Calculated properties

| Compound | Symmetry | Case | Functional | Remark | Result |
|---|---|---|---|---|---|
| ZnTi2Si | No. 47 | - | PET-MAD-S 1.6 (machine-learned potential) | - | volume 14.8 Å³ per atom |
| Ga2Zr3(100) | No. 127 | 10.9 Å film | PET-MAD-S 1.6 (machine-learned potential) | - | surface energy 2.09 J/m² |
| InP | - | (001)-cut slab, about 14 Å thick, with Ga for the outermost In | GGA-PBE | - | work function 4.98 eV |
| WAs2(110) | No. 12 | 12.4 Å film | GGA-PBE | - | work function 4.77 eV |
| NiFe | P-6m2 | (11-20) surface, 6.2 Å film | MACE-MPA-0 (machine-learned potential) | - | surface energy 2.53 J/m² |
| Bi | - | (11-20)-cut slab, about 12 Å thick, with Sn for the outermost Bi | GGA-PBE | - | work function 3.97 eV |
| TiVO4 | P-421m | (100) surface, 9.1 Å film | r²SCAN | doubtful: it includes the strain energy of another functional's geometry | surface energy 0.73 J/m² |
| SnGe2 | P-3m1 | - | GGA-PBEsol | - | density of states within about 0.4 eV of the Fermi level 0.082 states/eV per atom |
| TiMo2HfO8 | No. 10 | - | SCAN | - | density of states within about 0.4 eV of the Fermi level 0.284 states/eV per atom; spin polarisation near the Fermi level 98.42 %; largest spin moment on one atom 1.697 μB |
| BiSb3S3Te3 | No. 8 | two-dimensional crystal, 2 layers | HSE06@PBE | - | calculated smallest direct gap 0.711 eV |
| Pt2Si | P-62m | - | r²SCAN | - | density of states within about 0.4 eV of the Fermi level 0.199 states/eV per atom |
| SnGeO4(100) | No. 113 | 4.7 Å film | SevenNet-l3i5+D3(BJ) (machine-learned potential) | - | surface energy 0.97 J/m² |
| Sb2SeTe2 | No. 6 | - | MACE-MPA-0+D3(BJ) (machine-learned potential) | - | shear modulus (Hill average) 16.66 GPa; Young's modulus (Hill average) 42.79 GPa; Poisson's ratio (Hill average) 0.284 |
| PdNb2S6 | C2/m | - | PBE+D3(BJ) | - | volume 18.4 Å³ per atom |
| AlGaNP | No. 160 | magnesium substitutional on gallium, 14.3% Mg | r²SCAN | doubtful: the moment doesn't fit the electron count, so bands are partly filled on this k-mesh | net spin moment of the cell 0.597 μB; largest spin moment on one atom 0.054 μB |
| Ti2HfN3(010) | No. 71 | 4.4 Å film | GGA-PBE | - | density of states within about 0.2 eV of the Fermi level 0.590 states/eV per atom |
| zeta′-SnAu5 | - | palladium substitutional on gold (next to 10 Au and 2 Sn), 5% Pd | LAK | - | density of states within about 0.4 eV of the Fermi level 0.282 states/eV per atom |
| AlBN2 | Cm | neutral B-on-Al antisite (4-fold site), 32-atom cell, from the pure elements | PET-OMat-S (machine-learned potential) | - | defect formation energy 1.26 eV |
| Sn8CdAu(010) | No. 21 | 11.8 Å film | GGA-PBEsol | - | surface energy 0.47 J/m² |
| orthorhombic Ag2SO4(001) | - | 6.1 Å film | LAK | - | ionization potential 6.77 eV |
| Sb4SeS5 | No. 8 | - | PBE+D3(BJ) | - | volume 24.1 Å³ per atom |
| Cd3SSeTe(010) | No. 44 | 8.9 Å film | GGA-PBEsol | - | electron affinity 4.37 eV |
| NbWTe4 | Cm | - | r²SCAN+rVV10 | doubtful: it includes the strain energy of another functional's geometry | energy of formation -0.27 eV per atom |
| Na5H7Se4O18 | No. 2 | sulfur substitutional on selenium (site 1 of 2), 1 in 4 | HSEsol | - | calculated widest gap near the Fermi level 5.506 eV; calculated gap between filled and empty levels 5.506 eV |